| Compound | Symmetry | Case | Method | Remark | Result |
|---|---|---|---|---|---|
| polar orthorhombic (Pca21) Hf0.5Zr0.5O2 with La on 6.25% of the cation sites and compensating vacancies on 1.56% of the O sites | - | (001) film, -2% biaxial strain, Hf15Zr15La2O63 SQS cell, homogeneous polarization switching via the tetragonal phase | r²SCAN+rVV10 | not checked against measurements; the tetragonal structure is distorted | energy barrier to polarisation reversal, ΔEb 63.2 meV per formula unit; energy difference between the reversed and initial states at fixed dopant positions 48.5 meV per formula unit; half of the polarisation reversal 2P_s along the c-axis 51.7 μC cm⁻² |
| amorphous phase of In-Ga-Zn-O with 1:3:2 cation stoichiometry | - | H atom (neighbours Zn at 1.61 Å (which has 3 O), In at 2.06 Å (4 O); nearest O at 2.35 and 2.45 Å) at interstitial H (charge -1; as H on metal; nearest metals Zn at 1.6 Å, In at 2.1 Å, Ga at 2.4 Å, Ga at 3.1 Å and Ga at 3.2 Å) | LAK on r²SCAN geometries | such values missed their lab check, which had only other elements; a learned potential made the glass; usually not the lowest form at this charge; includes a lasting rearrangement of the glass | ²H quadrupole coupling constant C_Q 0.059 MHz; quadrupolar asymmetry parameter ηQ 0.54 |
| rutile (TiO2) | - | Mg_{i} | DFT (r2SCAN) | - | nearest-neighbor Mg-O distance (charge state +2) 1.87 angstrom; nearest-neighbor Mg-O distance (charge state +1) 1.87 angstrom |
| gaseous Ru(allyl)⁻ | - | singlet, anion of: (allyl)ruthenium | B2GP-PLYP-D3(BJ)//ωB97X-D3(BJ) | a ground state's spin is unsure; lacks the spin-orbit correction | singlet–triplet electronic energy gap (ET − ES) 0.02 eV; electronic energy of the S = 2 state with respect to the S = 0 state 0.53 eV |
| diamond cubic Si | Fd-3m | C_{i}, charge +1, spin 1/2, about C2v symmetry, nucleus: Si with 4 Si at 2.29 to 2.36 Å, 3.39 Å from the atom with the most spin, mean of 2 alike | r²SCAN on HSE06 geometries | the isotropic part lacks core polarization | isotropic hyperfine constant a(²⁹Si) -38.4 MHz; anisotropic HF interaction constant b for ²⁹Si (defined by A∥ = a + 2b) -5.63 MHz |
| perovskite SrTiO3 | - | (110) film at -2% biaxial strain, space group Imma, pseudocubic axes a ≤ b | DFT (LDA) | the same calculation in r2SCAN+rVV10 missed its lab check; functionals disagree on whether it's polar; r2SCAN+rVV10 missed a lab check of how strain shifts anatase's soft mode; omits the quantum motion that keeps real SrTiO3 non-polar | frequency of the a-polarised soft phonon 77 1/cm; polar soft-mode frequency ωSM along b 77 1/cm; soft phonon frequency for polarization along c 154 1/cm; proportion of the ionic dielectric response along a arising from the soft phonon 0.17; Δε_soft/ε_ion along b 0.82; soft-mode fraction of the ionic dielectric constant along c 0.76 |
| the transition state of the gas-phase reaction WF6 + HOSiH2OSiH2OH → W(OSiH2OSiH2OH)F5 + HF | - | singlet path; second reactant: a molecular model of a pair of neighbouring silanols; surface modeled: silica | ωB97X-D3(BJ) | - | length of the W-F bond being cleaved 2.21 angstrom; Mayer bond order (MBO) of the W–F bond being broken 0.47; length of the H-O bond being cleaved 1.28 angstrom; Mayer bond order (MBO) of the H–O bond being broken 0.33; W···O separation in the nascent bond 2.00 angstrom; Mayer bond order between the bond-forming W and O atoms 0.82 |
| clean amorphous InGaZnO4 surface | - | surface In atom (bonded to 4 O, and to Cl of the adsorbate; 1.0 Å below the adsorbate-free surface's top heavy atom) beside intact adsorbed InCl3, areal coverage of 0.86 per square nanometer | r²SCAN ΔSCF on r²SCAN+rVV10 geometries | its lab check passed, but had no case like this; one small patch, and a learned potential made the glass; its calibration, in a metal, may not carry over | In 3d5/2 XPS binding energy referred to the vacuum level of the surface before adsorption and calibrated to a single measured peak 450.43 eV |